Computed values

1. hexagonal BaSrMn2O6 (P-6m2), spin-polarized, FM: LDA+U maximum local spin moment 2.980 μ_B
2. monoclinic Ge2Sb2Te5 (Cm), -2.4% [010] uniaxial strain: SevenNet-0 (machine-learned potential) E(ε) − E(0) 5.850 meV/atom, stress along the uniaxial loading direction (positive for tension) -2.421 GPa
3. trigonal Ga4TeSe2S (P3m1): HSE06@PBE computed minimum direct band gap 1.258 eV
4. monoclinic ordered ZnSe0.4Te0.6 (C2/m): PBEsol density of electronic states g(E) within roughly 0.2 eV on either side of the Fermi level 0.390 states/eV per atom
5. orthorhombic Zn3S2Se (C222), -1.2% [010] uniaxial strain: HSE06@PBE computed minimum direct band gap 2.008 eV
6. orthorhombic Co2Ni2Si7Ge (Fmm2): PBE a 7.660 Å, unit-cell parameter b 7.667 Å, c-axis length 10.90 Å, mass density 5.234 g cm⁻³, mean NN distance 2.324 Å
7. trigonal AuSbTe2 (P3m1): LDA enthalpy of formation 0.18 eV per atom
8. trigonal NbSiC2 (P3m1): PBEsol mean atomic volume 12.1 Å³/atom
9. Ge2PBr, 2D slab, ε = +2.4% along the shortest lattice translation, zero transverse strain: PBE computed energy gap 0.91 eV
10. monoclinic Mg2CdZnSe4 (Pm), -2% [100] uniaxial strain: PBE a 6.774 Å, unit-cell parameter b 4.253 Å, c-axis length 7.369 Å, mass density 4.242 g cm⁻³, mean NN distance 2.543 Å, minimum distance from Se to its nearest neighbors 2.471 Å
11. Ba2CdB6O12 (R-3), +1.5% shear strain between [1-100] and [0001]: SevenNet-l3i5 (machine-learned potential) E(ε) − E(0) 0.089 meV/atom, τ 0.149 GPa
12. tetragonal CsAgO (I4/mmm), initially I4/m: PBEsol (remark: without LO-TO splitting) highest Γ-point phonon frequency 503 cm-1